MACE-MPA-0 (machine-learned potential) run on Nb₃V₃Pt₂ (space group R32) finished: E_f = -0.4 eV per atom
r2SCAN run on Ir₄Ni (space group R3̄m) finished: DOS within ~0.2 eV of EF = 1.114 states/eV per atom